DFT results

[DFT (PBE)] Bi3LiPt2 (Fmm2, No. 42): total magnetic moment per atom = 0.00 Bohr magnetons per atom
[DFT (r2SCAN)] K4Nb3O12Sb (R3m, No. 160): total magnetic moment per atom = 0.00 Bohr magnetons per atom
[DFT (r2SCAN)] Li3Sn (R-3m, No. 166): total magnetic moment per atom = 0.00 Bohr magnetons per atom
[DFT (r2SCAN)] BNOSr (P2_1/c, No. 14): total magnetic moment per atom = 0.00 Bohr magnetons per atom
[DFT (r2SCAN)] LaN2OTa (Pmc2_1, No. 26): total magnetic moment per atom = 0.00 Bohr magnetons per atom
[r2SCAN+D4] Br2Pt (P2_1/c, No. 14): total magnetic moment per atom = 0.00 Bohr magnetons per atom
[r2SCAN+rVV10] SrTe2I (Cmcm): total magnetic moment per atom = 0.00 Bohr magnetons per atom
[r2SCAN+rVV10] TiW2NiB3 (Cmc21): total magnetic moment per atom = 0.00 Bohr magnetons per atom
[r2SCAN+rVV10] InSeCl (P3m1): total magnetic moment per atom = 0.00 Bohr magnetons per atom
[DFT (r2SCAN)] CuRbSe4Sm2 (Cmcm, No. 63) (remark: 4f moments left out): total magnetic moment per atom = 0.00 Bohr magnetons per atom
[DFT (r2SCAN)] Li5Si2 (R-3m, No. 166): total magnetic moment per atom = 0.00 Bohr magnetons per atom
[BEEF-vdW] N3SrVZn (Cc, No. 9): total magnetic moment per atom = 0.00 Bohr magnetons per atom
[DFT (r2SCAN)] H5Na2Ta (R-3m, No. 166): total magnetic moment per atom = 0.00 Bohr magnetons per atom
[DFT (r2SCAN)] ScRh3Be (Pm-3m): total magnetic moment per atom = 0.00 Bohr magnetons per atom
[DFT (r2SCAN)] URhC2 (Pmmn): total magnetic moment per atom = 0.00 Bohr magnetons per atom
[DFT (r2SCAN)] B1 BeSe: total magnetic moment per atom = 0.00 Bohr magnetons per atom